DFT results

Ti₂SSe₃ (space group P3m1), lattice fixed to that of Mo₂SSe₃; rev-vdW-DF2; DOS within ~0.2 eV of E_F: 0.298 states/eV per atom
Li2CdGe (space group Fm-3m); LDA; DOS within ~0.2 eV of E_F: 0.330 states/eV per atom
NdS (space group Fm-3m); PBE+U; DOS within ~0.2 eV of E_F: 0.551 states/eV per atom; ⟨v_F⟩: 6.874 10⁵ m/s; near-E_F spin polarization: 28.21 %; maximum local spin moment: 3.041 Bohr magnetons
TaMoN₂ (space group P-3m1), biaxially strained by -0.8% in the (10-10) plane; PBE; DOS within ~0.2 eV of E_F: 0.400 states/eV per atom; ⟨v_F⟩: 6.076 10⁵ m/s; strain energy: 2.868 meV per atom; mean in-plane stress σ_∥ (positive = tensile): -5.571 GPa